DFT results

Q: What does hybrid DFT (HSE06) give for Cd(Cu) in copper zinc tin sulphide in I-42m (substituted fraction x = 1/10) (remark: doubtful: it includes the strain energy of another functional's geometry)?
A: The substitution energy is 0.9 eV.

Task: estimate the AM05 result for Y substituting for Sb (6-fold site) in Sb4Te3 in R-3m (1 in 16).
Answer: substitution energy -2.9 eV

Q: What does rev-vdW-DF2 give for Si(Al) in intermetallic RuNiGaAl in Pmmm (substituted fraction x = 1/8) (remark: doubtful: it includes the strain energy of another functional's geometry)?
A: The substitution energy is 0.6 eV.

Q: What does PBEsol+D3 give for Cd substituting for In in InAl5As6 in C2 (1 in 4) (remark: doubtful: it includes the strain energy of another functional's geometry)?
A: The substitution energy is 0.9 eV.

Task: estimate the optB88-vdW result for Cr(Ti) in ramsdellite-type titanium(IV) oxide (substituted fraction x = 1/8) (remark: doubtful: it includes the strain energy of another functional's geometry).
Answer: substitution energy 4.1 eV

Task: estimate the DFT (PBEsol) result for Ga(Sn) in intermetallic DyPd₂Sn in Fm-3m (substituted fraction x = 1/8) (remark: doubtful: the run may have ended in a false, metastable or unconverged electronic or spin state).
Answer: substitution energy 0.4 eV

Task: estimate the DFT (r2SCAN) result for Co(Fe) (next to 8 Al) in ordered FeGa₀.₂₅Al₀.₇₅ in Pmmm (substituted fraction x = 1/16) (remark: doubtful: it includes the strain energy of another functional's geometry).
Answer: substitution energy -0.9 eV

Task: estimate the LAK result for Mn(Ti) in intermetallic TiCr₂ in Fd-3m (substituted fraction x = 1/8) (remark: doubtful: it includes the strain energy of another functional's geometry).
Answer: substitution energy 1.2 eV

Q: What does DFT-LDA give for Cl(Si) in FeSi-type ruthenium monosilicide (substituted fraction x = 1/16) (remark: doubtful: it includes the strain energy of another functional's geometry)?
A: The substitution energy is 3.6 eV.

Task: estimate the MACE-MPA-0 (machine-learned potential) result for Mg(Te) (6-fold site) in Te₄O₉ in R-3 (substituted fraction x = 1/8) (remark: doubtful: it includes the strain energy of another functional's geometry).
Answer: substitution energy 1.5 eV

Task: estimate the DFT (PBEsol) result for Mo substituting for Cu in Cu2HgSnTe4 in I-42m (1 in 8) (remark: doubtful).
Answer: substitution energy 2.3 eV

Q: What does hybrid DFT (HSE06) give for W(Sn) in intermetallic Ti₂Sn in P6₃/mmc (substituted fraction x = 1/12) (remark: doubtful: it includes the strain energy of another functional's geometry)?
A: The substitution energy is 1.8 eV.